DFT results

antiparallel SnS₂ homobilayer with the stacking sequence AbC AcB, P⊥ = 2 GPa, sites bottom → top, anions uppercase
functional: r²SCAN+rVV10
remark: not checked against measurements
E_VBM relative to the top-surface vacuum level, at k = Γ + 0.45(K − Γ): -7.028 eV
share of the VBM partial charge density in layer 1 from the bottom: 49 %
share of the VBM partial charge density in layer 2 from the bottom: 51 %
CBM energy at the M point referenced to the top-surface vacuum level: -5.243 eV
CBM weight on layer 1 from the bottom: 33 %
CBM weight on layer 2 from the bottom: 67 %

aqueous conversion of [Bi(HO2)2(H2O)4]⁺ (roughly octahedral, singlet, ligand bound by 2 O, protonated at O ×2) to [Bi(HO2)2(H2O)5]⁺ (pentagonal bipyramidal, singlet, ligand bound by 2 O, protonated at O ×2), balanced by liquid water; ligand, in any protonation state: peroxide
functional: PBE0-D3(BJ)/SMD//B3LYP-D4 with no outer waters
remark: not checked against measurements
change in standard Gibbs free energy at 25 °C: 13.9 kJ mol⁻¹